With optB86b-vdW, we obtain for Ga₅PSb₄ (space group R3m, #160) (in the unit cell of In₅PSb₄) an electronic DOS in a window of about ±0.2 eV centered on the Fermi energy of 0.092 states/eV per atom.
With DFT-PBEsol, we obtain for AlAs₂Ga₂N (space group I4̄m2, #119) (remark: without LO-TO splitting) an ω_max(Γ) of 456 cm-1.
Calculations on Ga₂In₃P₂Sb₃ (space group R3m, #160) (+0.5% [0001] uniaxial strain) with SevenNet-l3i5 (machine-learned potential) (remark: without LO-TO splitting) yield an ω_max(Γ) of 312 cm-1.
Calculations on Ba2ZrSnN4 (space group I-4) with optB88-vdW (remark: without LO-TO splitting) yield an ω_max(Γ) of 707 cm-1.